Computed values

| Compound | Space group | System | Theory | Remark | Electron affinity χ [eV] |
|---|---|---|---|---|---|
| InAl₂BAs₄(11-20) surface | R3m, no. 160 | 5.9 Å slab | HSE12 | - | 4.36 |
| ytterbium tantalate (YbTaO₄) | P2/c, no. 13 | (010) facet, 10.7 Å slab | DFT (PBEsol) | 4f levels left out | 3.69 |
| In₅N₂P₃(010) surface | Cm, no. 8 | 3.9 Å slab | r2SCAN meta-GGA | - | 3.74 |
| Ba₂PtPd(010) surface | P2₁/m, no. 11 | 6.9 Å slab | LAK | - | 2.55 |
| Sb2Te3 | P-3m1 | sheet, 1 layer | rVV10 | - | 4.51 |
| GaAl₂P₃(110) surface | C222₁, no. 20 | 15.5 Å slab | mBEEF | - | 4.66 |
| MgBeSe₂(110) surface | I-42d, no. 122 | 8.0 Å slab | r2SCAN meta-GGA | - | 2.73 |
| Ca3SnSe4 | - | (110) film, about 12 Å thick ({100} on the underlying cubic axes), with Mg for the outermost Ca | r2SCAN meta-GGA | - | 3.35 |
| nickel tungstate (NiWO₄) | P2₁/c, no. 14 | (001) facet, 7.5 Å slab | PBEsol+U | doubtful: the cell's symmetry or starting geometry may have kept it from a lower structure | 4.76 |
| Ge₂PtS₂Te₂ | C2/m, no. 12 | free-standing 2D crystal, N = 2 layers | BEEF-vdW | - | 5.29 |
| Zr₂Sn₃S₇Se₃ | Cm, no. 8 | free-standing 2D crystal, 1 layer thick | rVV10 | - | 5.51 |
| Sc₂V₃O₈(100) surface | C2/m, no. 12 | 14.9 Å slab | r2SCAN+rVV10 | - | 1.45 |